DFT results

According to DFT-PBEsol, PbAu2P2 (Cmcm) has a N(E) within ~0.4 eV of EF of 0.313 states/eV per atom.